First-principles data

LuZrPtAu3 (Cm) / PBEsol / density of electronic states g(E) within roughly 0.4 eV on either side of the Fermi level: 0.348 states/eV per atom
YF3 (Pm-3m, No. 221), substitutional Sn impurity at the Y site (SnY), 1 out of 8 / PBE / total magnetic moment per cell: 0.927 Bohr magnetons / largest local spin magnetic moment μ_spin: 0.421 Bohr magnetons
LiZrNbCu (Pmm2, No. 25), (010) surface, film thickness 10.9 Å / PBE / density of electronic states g(E) within roughly 0.2 eV on either side of the Fermi level: 0.930 states/eV per atom
Si6CGe5 (P3m1, No. 156), neutral antisite Ge on the Si sublattice (GeSi) (site 2 of 6), supercell size: 36 atoms / revTPSS / density of electronic states g(E) within roughly 0.4 eV on either side of the Fermi level: 0.087 states/eV per atom
Mg3ZnO4 (Pm-3m, No. 221) / PBE0 (remark: doubtful: it includes the strain energy of another functional's geometry) / ΔE_mix vs. Fm-3m MgO and Fm-3m ZnO: -3.045 meV/atom
Ni2H (R-3m), (11-20) surface, 5.1 Å film / PBE / E_vac − EF: 4.58 eV
Fe3Sn (P63/mmc, No. 194), (0001) surface, film thickness 6.4 Å / WC (remark: doubtful) / density of electronic states g(E) within roughly 0.2 eV on either side of the Fermi level: 0.707 states/eV per atom / spin polarization near EF: -26.53 %
rocksalt LuSe (Fm-3m, No. 225), substitutional Zr impurity at the Lu site (ZrLu), 1 out of 16 / PBEsol / density of electronic states g(E) within roughly 0.4 eV on either side of the Fermi level: 0.516 states/eV per atom
KBBF (KBe2BO3F2) (R32, No. 155), substitutional Ge impurity at the B site (GeB), 1 out of 4 / PBE / total magnetic moment per cell: 1 Bohr magnetons
Cd2Hg2ZnTe5 (R3m, No. 160), (11-20) surface, film thickness 9.3 Å / Stillinger-Weber (force field) / surface energy per unit area: 0.53 J/m^2
ZrPtGe2 (Pmn21, No. 31), (010) surface, film thickness 6.2 Å / PBE / E_vac − EF: 3.88 eV
Cu2MnSiS4 (Pmn21) / rSCAN / magnetic moment: 0.62 μB per atom